At the r2SCAN+U+rVV10 level, Ba2CuScO4 in P4/mmm shows an E_form of -2.88 eV/atom.